First-principles data

| Crystal | Theory | Remark | First-neighbour Co distance at the step foot [Å] | Bader net atomic charge at the bottom of the step [e] | Hirshfeld spin moment, absolute value, at the step's foot [μB] |
|---|---|---|---|---|---|
| single Ir adatom at a B step (with a triangular microfacet) of fcc Co(111) | RPBE | the adatom is metastable, as it's lower once it enters or rearranges the surface | 2.48 | -0.55 | 1.25 |